First-principles data

Within PBEsol on r²SCAN geometries, a Ge atom occupying an Al lattice site (Ge_Al) in RuAl (Pm-3m, no. 221) (remark: not checked against measurements) is found to have a defect formation energy of dissolved Ge, chemical potentials fixed by bulk Ge and bulk Al of 0.27 eV.

Within DFT-LDA, wurtzite-type Al0.67Sc0.33N containing 4.17 at.% substitutional arsenic on an anion basis (0 GPa, Al32Sc16N46As2 quasirandom supercell, single configuration) (remark: the same calculation in r2SCAN+rVV10 missed its lab check) is found to have an εxx^∞ (x ⊥ c) of 5.66 and an ion-clamped dielectric constant parallel to c of 6.16.

A defect pair of a F atom occupying an O lattice site and a Mg atom occupying an In lattice site (F_O–Mg_In) in bixbyite In2O3 (Ia-3, no. 206) (charge +1, spin 1/2, on the In site with 6 O at a mean 2.18 Å, about C1 symmetry, nucleus: In with 6 O at 2.13 to 2.30 Å, 4.83 Å from the atom with the most spin) was studied in r²SCAN on HSE06 geometries, where its NQCC of ¹¹⁵In equals -95.6 MHz and its spin density integrated over the atom's Voronoi cell equals 0.000 electrons.

Within PBEsol (partly with r²SCAN force constants) + T-matrix and Boltzmann transport, the Cl interstitial (Cl_i) in diamond (C) (+1 charge state, 1 × 10²⁰ defects per cm³, excluding phonon scattering by free carriers) (remark: the same calculation in r2SCAN missed its lab check on dopants that give free carriers; from a small supercell, whose images affect the defect strongly) is found to have a κph at T = 200 K of 841 W m-1 K-1, a κph at T = 400 K of 404 W m-1 K-1 and a κph at T = 600 K of 351 W m-1 K-1.

Within ωB97M-V//ωB97X-D3(BJ), the dipolar dissociation (DD) channel e⁻ + SnOF → O⁻ + [SnF]⁺ + e⁻ (gas phase) (remark: not checked against measurements) is found to have a reaction threshold energy from thermochemistry at 0 K of 9.19 eV.

A Ga atom (with a share of the trapped electrons; neighbours O at 1.93, 1.94 and 2.00 Å; nearest metal In at 2.63 Å; 1.86 Å from the defect) at an O vacancy (charge 0; the missing O was bonded to 1 In and 2 Ga; nearest metals Ga at 1.9 Å, In at 2.2 Å, Ga at 3.0 Å, In at 3.0 Å and Zn at 3.5 Å) in glassy InGaZnO4 was studied in r2SCAN meta-GGA (remark: not checked against measurements; a learned potential made the glass; includes a lasting rearrangement of the glass; with the core hole its sign may differ), where its initial-state Ga 1s core-level shift (CLS) from the mean Ga binding energy in the defect-free film equals 0.36 eV and its initial-state Ga 1s core-level binding energy shift relative to the same atom in the defect-free structure equals -0.10 eV.

Within ωB97X-D3(BJ), gaseous SiF3Br⁻ (doublet, anion of: bromotrifluorosilane) is found to have a maximum F-Si-F angle of 104 °.

Within DFT (PBEsol), a freestanding 0.93-nm-diameter nanowire oriented along the [10-10] direction of Co (P63/mmc, no. 194) (28 atoms per unit cell) is found to have an average change in bond distances from the unrelaxed bulk cut to the optimized geometry of -1.6 % and a max. NW cross-sectional width (nucleus to nucleus) of 8.5 Å.

the oxidation of the Si–H bond in the SiGe cluster model SiH(GeH3)F–H by H2O2 in aqueous solution (3 more waters included explicitly, 1 mol dm⁻³ etchant, oxidation proceeds stepwise) was studied in r²SCAN-D4/SMD//B3LYP-D4 (remark: this method missed its lab check; in ωB97M-V/SMD it lies below a neighboring minimum, so is no barrier from that side), where its Gibbs free energy of the first transition state (Si-O bond formation and H transfer) relative to the separated reactants at 25 °C equals 22.7 kJ mol⁻¹.

Within optB88-vdW//r²SCAN+rVV10, a full inhibitor layer of dichlorodimethylsilane (bound by SiMe2Cl2 → SiC2H6* + 2 Cl*) on bare W(110) (1.48 nm² cell, 2.0 molecules per nm²) (remark: r2SCAN+rVV10 missed its lab check on layers' densities and losses; its electronic state is in doubt) is found to have a reaction energy per molecule, averaged over the layer of -2.98 eV and a reaction energy of putting back the most weakly held molecule of -2.86 eV.

the bimolecular gas-phase addition step H2O + MoO2Cl2 → MoO(OH)2Cl2 was studied in transition-state theory with Eckart tunneling on CCSD(T)//ωB97X-D3(BJ) (remark: not checked against measurements; may be far slower at low pressure; its basis overbinds saddles with such heavy atoms, so the barrier is probably too low), where its base-10 logarithm of the limiting high-pressure rate constant k∞ in cm³ molecule⁻¹ s⁻¹ at 100 °C equals -25.4, its base-10 logarithm of the limiting high-pressure rate constant k∞ in cm³ molecule⁻¹ s⁻¹ at 200 °C equals -23.1, its base-10 logarithm of the limiting high-pressure rate constant k∞ in cm³ molecule⁻¹ s⁻¹ at 300 °C equals -21.4 and its base-10 logarithm of the limiting high-pressure rate constant k∞ in cm³ molecule⁻¹ s⁻¹ at 400 °C equals -20.3.

Within r2SCAN meta-GGA, an In atom (with a share of the trapped electrons; neighbours O at 2.05, 2.14, 2.15 and 2.37 Å; nearest metal In at 2.82 Å; 5.1 Å from the defect) at interstitial H (charge -1; as a hydroxyl; nearest metals Zn at 2.3 Å, In at 2.4 Å, In at 2.7 Å, In at 2.8 Å and In at 3.0 Å) in a-In–Ga–Zn–O with cation ratio In:Ga:Zn = 3:1:2 (remark: such values missed their lab check, which had only other elements; a learned potential made the glass; metals trap two of the electrons, and in HSE06 such forms are almost never as stable as charge +1; includes a lasting rearrangement of the glass) is found to have an indium-115 quadrupolar coupling C_Q of -345 MHz and a η (EFG) of 0.22.

A Si dangling bond (backed by two Si and one Ge, a centre of the Pb family) near the interface of SiO2 on Si0.75Ge0.25(001) strained to Si (0.9 Å into the Si0.75Ge0.25 from interface 1, total charge 0, reaction: Si-H + H2O → Si-OH + H2) was studied in RPBE (remark: one path at one site in one model; an end point may not be fully relaxed; the reactants have a lower arrangement; not checked against measurements), where its energy of the initial state with respect to a lone neutral passivated site and a free H2O molecule equals 0.67 eV.

an O vacancy with added N near the interface of amorphous Al2O3 on amorphous In3GaZn2O8 (5.2 Å into the amorphous Al2O3 from interface 1) was studied in TASK (remark: one site in one model; the same calculation in HSE06 missed its lab check), where its +1/0 CTL referenced to the VBM of amorphous In3GaZn2O8 equals 0.21 eV and its 0/-1 CTL referenced to the VBM of amorphous In3GaZn2O8 equals 1.20 eV.

Substitutional Mo on the Ru site at the maximum of the generalized stacking fault energy (GSFE) curve for 1/3[1-100] slip on the (0001) plane in Ru (P63/mmc, no. 194) was studied in r2SCAN meta-GGA (remark: not checked against measurements; the reference site may not be converged), where its segregation energy at the site closest to the fault plane (negative = bound) equals -0.097 eV and its Δγ per 1% of sites (dilute random solution estimate) equals -6.4 mJ/m².

Within ωB97M-V/SMD//B3LYP-D4, the aqueous cleavage of the Si-N bond of Si(NH2)F2-NHSiH3 (a cluster model of silicon nitride) by HF2⁻ (3 further explicit waters, etchant at 1 mol/L, associative path) (remark: this method missed its lab check) is found to have a reactant-complex free energy at 25 °C, referenced to the free reactants of 25.9 kJ mol⁻¹, a Gibbs free energy of the first transition state (Si-F bond formation and H transfer) relative to the separated reactants at 25 °C of 30.5 kJ mol⁻¹, a Gibbs energy change from the separated reactants to the first intermediate (adduct) at 25 °C of -5.4 kJ mol⁻¹, a TS2 free energy vs. free reactants (2 H transfers, 25 °C) of 27.5 kJ mol⁻¹, a Gibbs free energy change from the separated reactants to the second intermediate, an adduct, at 25 °C of -8.1 kJ mol⁻¹ and a Gibbs energy ΔG of the post-reactive complex relative to the reactants at infinite separation (25 °C) of -95.0 kJ mol⁻¹.

Within harmonic transition-state theory on optB88-vdW//rev-vdW-DF2, the reaction SiH2F2* → SiH2F* + F* on Si-terminated tetragonal MoSi2(112) (remark: the same calculation in rev-vdW-DF2 missed its lab check on barriers) is found to have a lg(k_fwd/s⁻¹) at 200 °C of 3.2, a lg(k_fwd/s⁻¹) at 300 °C of 4.6, a lg(k_fwd/s⁻¹) at 400 °C of 5.7, a log₁₀(k_−1/s⁻¹), reverse step, per site with θ = 1 for each reacting adsorbate, T = 300 °C of -2.5 and a log10 γ at 300 °C, γ = reaction probability per gas-surface collision of -8.1.

A Ga atom (bonded to 6 O at 1.92 to 2.25 Å) in non-crystalline In-Ga oxide of metal composition In:Ga = 3:1 (defect-free quenched configuration #4) was studied in HSE06 on r²SCAN geometries (remark: such values missed their lab check; a learned potential made the glass; the sign means little, as η is near 1), where its ⁷¹Ga quadrupole coupling C_Q (eQV_zz/h) equals -8.3 MHz.

The reaction Al(CH3)3(g) + H* → Al(CH3)2* + CH4(g) (exchange with a surface group; the molecule's C atom bonds to the surface group's H atom, and the rest of the molecule stays on the surface) at a surface N adatom on H-covered GaN(0001)-(2×2) surface with N adatoms (slab model with a 1.05 nm² lateral cell) was studied in r²SCAN+rVV10, where its R(C-H) in the transition-state geometry, new bond equals 1.47 Å, its R(Al-C) in the transition-state geometry, bond broken equals 2.14 Å, its R(N-H) in the transition-state geometry, bond broken equals 1.32 Å and its lower limit of the transition-state imaginary frequency equals 1297 cm⁻¹.

Within PBEsol on HSE06 geometries, a defect pair of Al at a substitutional site and the Fe interstitial (Al_Si–Fe_i) in diamond cubic Si (charge +1, spin 2, about Cs symmetry, nucleus: Si with 3 Si at 2.35 to 2.40 Å, 1 Al at 2.51 Å and 1 Fe at 2.61 Å, 2.61 Å from the atom with the most spin, mean of 2 alike) is found to have a spin density integrated over the atom's Voronoi cell of 0.082 electrons.

Within HSE06 (relaxed in HSE06), amorphous indium gallium zinc oxide (In:Ga:Zn = 1:1:2 in atomic ratio) with interstitial fluorine (fluoride site at q = -1, bond lengths F–Zn 2.03 and 2.14 Å, F–In 2.20 Å, EF at the CBM, relative to ½F2) (remark: a learned potential made the glass; not checked against measurements; one site in one model) is found to have an E^f (q = -1) of -3.82 eV.

Within rev-vdW-DF2, the reaction 5/16 Mo3Si(s) + SiHCl3(g) → 3/16 Mo5Si3(s) + 3/4 SiCl4(g) + 1/2 H2(g) (remark: not checked against measurements) is found to have an electronic energy of reaction of -0.18 eV, a Gibbs reaction energy at 200 °C, all gases at 1 bar each of -0.26 eV, a Gibbs reaction energy at 300 °C, all gases at 1 bar each of -0.27 eV and a Gibbs reaction energy at 400 °C, all gases at 1 bar each of -0.28 eV.

ScCu4In (F-43m, no. 216) (r2SCAN lattice parameters and atomic positions) was studied in r²SCAN with spin–orbit coupling + Boltzmann transport with a constant mean free path (remark: not checked against measurements), where its Δρ⊥/ρ0 (orbital, averaged over three axes, Bλ = 100 T·nm) equals 3.1 %, its Δρ⊥/ρ0 (orbital, averaged over three axes, Bλ = 1000 T·nm) equals 170 %, its longitudinal orbital MR (three-axis average, field × mean free path = 100 T nm) equals 0.25 % and its longitudinal orbital MR (three-axis average, field × mean free path = 1000 T nm) equals 3.7 %.

Within DFT (PBEsol), randomly distributed substitutional C on N sites in Ta2N (P-3m1, no. 164) (9% of N sites, equivalent to 3.0 per 100 total lattice sites) is found to have a closest C···C contact of 3.08 Å, a minimum C–N nearest-neighbor distance of 3.07 Å, a minimum C–Ta nearest-neighbor distance of 2.16 Å, a closest N···N contact of 3.07 Å, a minimum N–Ta nearest-neighbor distance of 2.15 Å and a closest Ta···Ta contact of 2.95 Å.